Calculations on the reaction cyclo[CCCHCHCH]* → CCHCHCHC* on Mo(110) precovered with 10.7 O per nm² (1.12 nm² cell) with optB88-vdW//rev-vdW-DF2 (remark: the same calculation in rev-vdW-DF2 missed its lab check on clean surfaces' barriers; the layer rearranges into a higher form than its reference, and a lower one may exist; the layer has a lower arrangement that the search missed) yield a reverse activation barrier from the adsorbed product of 0.96 eV.